Computed values

Formula & Symmetry & experiment & Theory & Elastic modulus C33 [GPa] & Elastic modulus C44 [GPa] & Elastic modulus C66 [GPa] \\
\hline
O4 P1 Tb1 & I41/amd, no. 141 & - & optB88-vdW & 359 & 71.6 & 15.4 \\
B6 Eu1 & Pm-3m, no. 221 & C44 = 60 GPa (single crystal, 200 K, ultrasonic) & r2SCAN+rVV10 & 460 & 73.2 & 73.2 \\
cubic Hf3N4 & I-43d, no. 220 & - & SCAN & 436 & 119 & 119 \\
B4 W1 & P63/mmc, no. 194 & - & r2SCAN+D3 & 1037 & 182 & 236 \\